Calculated properties

trigonal Cs3Na2HgF9 (P-3m1) by HSE => calculated band-gap energy 0.4 eV
tetragonal strontium magnesium molybdenum oxide by r²SCAN => electron effective mass in the ab plane 1.6 m0, conduction-band effective mass along c 0.92 m0
orthorhombic KCdPuTe3 (Cmcm) by HSE => calculated Eg (direct) 1.98 eV
hexagonal SrCoOSe (P63mc) by HSE => calculated band-gap energy 3.2 eV
cubic Eu3SbBr3 (Pm-3m) by r2SCAN+rVV10 => formation energy -1.9 eV/atom
monoclinic La2Mn2Si2C (C2/m) by r²SCAN => density of states at the Fermi level 0.47 per eV per atom
Ba3SrPa2N6 (C2/m) by r²SCAN => energy separation between the two highest valence bands 0.36 eV
Zr2RhAu (Amm2) by r²SCAN => absorption cross section per unit volume of a small sphere in water from 400 to 700 nm 14 μm²/μm³, absorption cross section per unit volume of a small sphere in water from 700 to 1350 nm 5.0 μm²/μm³